Simulation summary

Compound; Case; Method; Remark; Δ[(φn,top + φn,bottom)/2] between polarization states (up − down) [eV]; Energy of the up-polarized state relative to the down-polarized state [J/m²]; top-electrode voltage at which both polarization states are equally stable (to first order) [V]
a shorted capacitor of polar (Pca21) Hf0.5Zr0.5O2 (001) between Mo(110) electrodes; 8 cation planes thick, ordered alloy, bcc Mo strained to fit the film, abrupt single-domain model, polarization counted from cubic fluorite, with Ti in place of all the outermost cations at its top interface; r²SCAN+rVV10; not checked against measurements; 0.50; -0.63; 0.53